First-principles data

- WSTe (No. 187): vdW-DF-C09 (remark: doubtful: it includes the strain energy of another functional's geometry) formation energy per atom -0.5 eV/atom